{"compound": "Ba on Mo's site in free-standing monolayer 2H-MoS2", "method": "HSE06", "remark": "the same atoms are lower as another defect; may be a broken-symmetry spin state; such sites, shapes and spins missed their lab check", "net spin magnetic moment (q = -1) [μB]": 1, "net spin magnetic moment (q = -2) [μB]": 0.0}
{"compound": "clean (100) surface of copper with adsorbed N,N-dimethyltrimethylsilylamine", "system": "molecular adsorption, coverage 0.99 nm⁻²", "method": "r2SCAN+rVV10", "surface deformation energy [eV]": 0.14, "deformation energy of the adsorbate [eV]": 0.19, "E_int between the deformed adsorbate and surface [eV]": -1.40, "E_ads,nl (nonlocal dispersion part of the adsorption energy) [eV]": -0.60}
{"compound": "CH2C(CH)O* + O* → CH2C(C)O* + OH* on Pt(111)", "method": "harmonic transition-state theory on rev-vdW-DF2", "remark": "this method missed its lab check on barriers", "log10 of the forward rate constant in s⁻¹ at 200 °C, per site at unit coverages": -0.5, "log10 of the forward rate constant in s⁻¹ at 300 °C, per site at unit coverages": 1.9, "log10 of the forward rate constant in s⁻¹ at 400 °C, per site at unit coverages": 3.6, "log₁₀(k_−1/s⁻¹), reverse step, per site with θ = 1 for each reacting adsorbate, T = 300 °C": 1.3}
{"compound": "amorphous In-Ga-Zn oxide (In:Ga:Zn = 1:1:2)", "system": "O atom (neighbours Ga at 1.84 Å (which has 4 O), Zn at 1.86 Å (3 O), Zn at 1.95 Å (4 O); 3.68 Å from the defect) at an O vacancy holding one H (charge 0; as H on metal; the missing O was bonded to 1 In, 1 Ga and 2 Zn; nearest metals Ga at 1.8 Å, Zn at 2.3 Å, In at 2.5 Å, Zn at 2.5 Å and Ga at 3.4 Å)", "method": "LAK on r2SCAN geometries", "remark": "a learned potential made the glass; this form is never the stable one in HSE06", "local s spin magnetization inside the PAW sphere [electrons]": 0.005, "on-site p spin magnetisation within the PAW radius [electrons]": 0.074}